GeSiO4 (I41md) by DFT-PBEsol -> heat of formation -2.26 eV atom⁻¹
trigonal FePtNi (P3m1) by DFT-PBE -> heat of formation -0.07 eV atom⁻¹
triclinic SnSi2S3O3 (P1) by PBE+D3 -> heat of formation -1.45 eV atom⁻¹
rhombohedral Li5Sn2 (R-3m) by DFT-PBE -> heat of formation -0.41 eV atom⁻¹; vs experimental value: formation enthalpy -0.417 eV/atom (δ)